Computed values

Crystal & System & Functional & Remark & Parent bulk phase energy with the monoclinic (P21/c) bulk set to zero [meV per cation] \\
\hline
freestanding (100)-oriented Hf$_{0.5}$Zr$_{0.5}$O$_2$ thin film 6 cation layers thick, cut from the ferroelectric orthorhombic Pca2_1 phase & [001] polar axis, layer-by-layer Hf/Zr ordering, in-plane lattice vectors relaxed, as-cut reference areas, adsorbate-free, faces assigned by as-cut polarity & LDA on r2SCAN+rVV10 geometries & not checked against measurements & 43.3 \\